Ba3In2O6 (space group I4/mmm), (101) surface, 12.3 Å film by SevenNet-0+D3(BJ) (machine-learned potential) -> E_surf 0.8 J m⁻²
GaSc2N3 (space group P-3m1), (10-10) surface, 10.9 Å slab by DFT-PBE -> E_surf 2.6 J m⁻²
ordered Sc0.5Al0.5N (space group I4_1/amd), (001) surface, 8.4 Å slab by DFT-PBEsol -> E_surf 1.6 J m⁻²
beta-CoAl, (110) surface, 3.9 Å slab by EAM (force field) -> E_surf 3.0 J m⁻²
MnP-type MoAs (space group Pnma), (001) surface, 12.8 Å film by PW91 (remark: doubtful: it includes the strain energy of another functional's geometry) -> E_surf 1.7 J m⁻²
rock salt SiC (space group Fm-3m), (001) surface, 8.1 Å slab by PBE+D3 (remark: doubtful: it includes the strain energy of another functional's geometry) -> E_surf 1.8 J m⁻²; vs experiment: SiC (hexagonal, P63mc): mean surface energy = 3 J/m²
Co3Pd (space group Pmmm), (110) surface, 8.3 Å slab by MEAM (force field) -> E_surf 2.0 J m⁻²
wurtzite InSb (space group P63mc), (11-20) surface, 6.9 Å film by PET-OMAD-S (machine-learned potential) -> E_surf 0.4 J m⁻²